DFT results

With rev-vdW-DF2, we obtain for the decomposition of adsorbed SiIOCH(CH$_{2}$N(CH$_{3}$)$_{2}$)(CH$_{3}$) to adsorbed dmap and SiI on Ni-terminated δ-phase Ni$_{2}$Si(100) (lattice parameters b < a < c) (dmap: 1-dimethylamino-2-propoxide) (remark: further bonds break past the saddle) an O-Si bond length in the transition state (breaking bond) of 2.55 Å, a magnitude of the imaginary frequency at the transition state in the rigid-slab approximation of 65 1/cm, a total net Bader charge of the adsorbed species in the TS geometry of -0.38 e and a ZPVE correction to the forward barrier height of -0.04 eV. Calculations on the splitting of SiIOH* into OH* and SiI* on the tetragonal WSi$_{2}$(112) surface with silicon as the outermost layer with rev-vdW-DF2 yield an O-Si bond length in the transition state (breaking bond) of 1.77 Å, a magnitude of the imaginary frequency at the transition state in the rigid-slab approximation of 121 1/cm, a total net Bader charge of the adsorbed species in the TS geometry of -0.29 e and a ZPVE correction to the forward barrier height of -0.02 eV. Calculations on SiH$_{2}$OH* → SiH$_{2}$* + OH* on the Si-terminated (10$\bar{1}$1) surface of hexagonal MoSi$_{2}$ with rev-vdW-DF2 yield an O-Si bond length in the transition state (breaking bond) of 2.37 Å, a magnitude of the imaginary frequency at the transition state in the rigid-slab approximation of 137 1/cm, a total net Bader charge of the adsorbed species in the TS geometry of -0.60 e and a ZPVE correction to the forward barrier height of -0.01 eV. Calculations on SiHOH* dissociation into OH* and SiH* on Ru(0001) with rev-vdW-DF2 (remark: the barrier may be far too high, as the path may not begin at the reactant's lowest pose) yield an O-Si bond length in the transition state (breaking bond) of 2.41 Å, a magnitude of the imaginary frequency at the transition state in the rigid-slab approximation of 51 1/cm, a total net Bader charge of the adsorbed species in the TS geometry of 0.07 e and a ZPVE correction to the forward barrier height of 0.01 eV. Calculations on the reaction SiH2OCH(CH2N(CH3)2)(CH3)* → dmap* + SiH2* on Ni/Si-terminated NiSi(010) (axes b < a < c) (dmap: 1-dimethylamino-2-propoxide) with rev-vdW-DF2 yield an O-Si bond length in the transition state (breaking bond) of 2.11 Å, a magnitude of the imaginary frequency at the transition state in the rigid-slab approximation of 121 1/cm, a total net Bader charge of the adsorbed species in the TS geometry of -0.55 e and a ZPVE correction to the forward barrier height of -0.02 eV. With rev-vdW-DF2, we obtain for the dissociation step SiH$_{2}$OCH(CH$_{3}$)$_{2}$(a) → CH$_{3}$CH(CH$_{3}$)O(a) + SiH$_{2}$(a) on the Si-terminated C49-TiSi$_{2}$(021) slab (bulk cell with a < c < b) an O-Si bond length in the transition state (breaking bond) of 2.25 Å, a magnitude of the imaginary frequency at the transition state in the rigid-slab approximation of 89 1/cm, a total net Bader charge of the adsorbed species in the TS geometry of -0.89 e and a ZPVE correction to the forward barrier height of -0.03 eV. Calculations on the reaction SiO* → O* + Si* on Si-terminated Mo5Si3(110) with rev-vdW-DF2 yield an O-Si bond length in the transition state (breaking bond) of 2.30 Å, a magnitude of the imaginary frequency at the transition state in the rigid-slab approximation of 183 1/cm, a total net Bader charge of the adsorbed species in the TS geometry of -0.71 e and a ZPVE correction to the forward barrier height of -0.03 eV. Calculations on the reaction SiHOCH3* → CH3O* + SiH* on Si-terminated NbSi2(10-12) with rev-vdW-DF2 yield an O-Si bond length in the transition state (breaking bond) of 2.27 Å, a magnitude of the imaginary frequency at the transition state in the rigid-slab approximation of 100 1/cm, a total net Bader charge of the adsorbed species in the TS geometry of -0.78 e and a ZPVE correction to the forward barrier height of -0.02 eV. Calculations on the conversion of the SiHOC(CH$_{3}$)(CHC(CH$_{3}$)(O)) adsorbate to acetylacetonate and SiH adspecies at the Si-terminated (011) surface of the MnP-type phase of RhSi (unit cell with b < a < c) (acac: acetylacetonate) with rev-vdW-DF2 yield an O-Si bond length in the transition state (breaking bond) of 2.46 Å, a magnitude of the imaginary frequency at the transition state in the rigid-slab approximation of 70 1/cm, a total net Bader charge of the adsorbed species in the TS geometry of -0.39 e and a ZPVE correction to the forward barrier height of -0.09 eV. With rev-vdW-DF2, we obtain for the reaction SiH3OC(CH3)(CHC(CH3)(O))* → acac* + SiH3* on Co/Si-terminated CoSi(100) (acac: acetylacetonate) (remark: it probably has a faster way to split) an O-Si bond length in the transition state (breaking bond) of 2.44 Å, a magnitude of the imaginary frequency at the transition state in the rigid-slab approximation of 177 1/cm, a total net Bader charge of the adsorbed species in the TS geometry of -1.28 e and a ZPVE correction to the forward barrier height of -0.04 eV. With rev-vdW-DF2, we obtain for dissociation of adsorbed SiH$_{2}$OC(CH$_{3}$)(CHC(CH$_{3}$)(O)) into acac* and SiH$_{2}$* on Rh(211) (acac: acetylacetonate) (remark: the barrier may be too low, as DFT didn't follow the whole path) an O-Si bond length in the transition state (breaking bond) of 2.86 Å, a magnitude of the imaginary frequency at the transition state in the rigid-slab approximation of 51 1/cm, a total net Bader charge of the adsorbed species in the TS geometry of 0.13 e and a ZPVE correction to the forward barrier height of -0.02 eV. With rev-vdW-DF2, we obtain for SiH$_{2}$OH* dissociation into SiH$_{2}$* and OH* on Mo(110) an O-Si bond length in the transition state (breaking bond) of 2.54 Å, a magnitude of the imaginary frequency at the transition state in the rigid-slab approximation of 119 1/cm, a total net Bader charge of the adsorbed species in the TS geometry of -0.82 e and a ZPVE correction to the forward barrier height of -0.01 eV. Calculations on the SiO(a) → O(a) + Si(a) dissociation step on the Al/Ni-terminated NiAl(110) facet with rev-vdW-DF2 yield an O-Si bond length in the transition state (breaking bond) of 2.88 Å, a magnitude of the imaginary frequency at the transition state in the rigid-slab approximation of 158 1/cm, a total net Bader charge of the adsorbed species in the TS geometry of -1.45 e and a ZPVE correction to the forward barrier height of -0.02 eV. With rev-vdW-DF2, we obtain for dissociation of adsorbed SiH$_{2}$OC(CH$_{3}$)(CHC(CH$_{3}$)(O)) into acac* and SiH$_{2}$* on Cu(111) (acac: acetylacetonate) an O-Si bond length in the transition state (breaking bond) of 2.62 Å, a magnitude of the imaginary frequency at the transition state in the rigid-slab approximation of 63 1/cm, a total net Bader charge of the adsorbed species in the TS geometry of -0.45 e and a ZPVE correction to the forward barrier height of -0.05 eV. With rev-vdW-DF2, we obtain for the reaction SiCl2OCH3* → CH3O* + SiCl2* on Si-terminated TaSi2(10-12) an O-Si bond length in the transition state (breaking bond) of 2.84 Å, a magnitude of the imaginary frequency at the transition state in the rigid-slab approximation of 89 1/cm, a total net Bader charge of the adsorbed species in the TS geometry of -0.95 e and a ZPVE correction to the forward barrier height of -0.03 eV. With rev-vdW-DF2, we obtain for the reaction SiH3OH* → SiH3* + OH* on Ru/Si-terminated CsCl-type RuSi(110) (remark: it probably has a faster way to split) an O-Si bond length in the transition state (breaking bond) of 2.56 Å, a magnitude of the imaginary frequency at the transition state in the rigid-slab approximation of 139 1/cm, a total net Bader charge of the adsorbed species in the TS geometry of -0.42 e and a ZPVE correction to the forward barrier height of -0.05 eV. With rev-vdW-DF2, we obtain for the SiO(a) → O(a) + Si(a) dissociation step on the Al/Co-terminated CoAl(110) facet an O-Si bond length in the transition state (breaking bond) of 2.60 Å, a magnitude of the imaginary frequency at the transition state in the rigid-slab approximation of 155 1/cm, a total net Bader charge of the adsorbed species in the TS geometry of -1.29 e and a ZPVE correction to the forward barrier height of -0.02 eV. Calculations on the dissociation of SiI$_{2}$OC(CH$_{3}$)(CHC(CH$_{3}$)(O))* into acac* and SiI$_{2}$* on Si-terminated PtSi(011) (b < a < c setting) (acac: acetylacetonate) with rev-vdW-DF2 (remark: a much lower path may exist) yield an O-Si bond length in the transition state (breaking bond) of 2.00 Å, a magnitude of the imaginary frequency at the transition state in the rigid-slab approximation of 24 1/cm, a total net Bader charge of the adsorbed species in the TS geometry of -1.01 e and a ZPVE correction to the forward barrier height of -0.07 eV. With rev-vdW-DF2, we obtain for the reaction SiHOC(CF3)(CHC(CF3)(O))* → hfac* + SiH* on Ir(211) (hfac: hexafluoroacetylacetonate) an O-Si bond length in the transition state (breaking bond) of 2.00 Å, a magnitude of the imaginary frequency at the transition state in the rigid-slab approximation of 174 1/cm, a total net Bader charge of the adsorbed species in the TS geometry of -0.08 e and a ZPVE correction to the forward barrier height of -0.02 eV. Calculations on SiI$_{3}$OH* → SiI$_{3}$* + OH* on Si-terminated Mo$_{3}$Si(110) with rev-vdW-DF2 (remark: DFT didn't follow the whole path) yield an O-Si bond length in the transition state (breaking bond) of 1.84 Å, a magnitude of the imaginary frequency at the transition state in the rigid-slab approximation of 88 1/cm, a total net Bader charge of the adsorbed species in the TS geometry of -1.00 e and a ZPVE correction to the forward barrier height of -0.03 eV.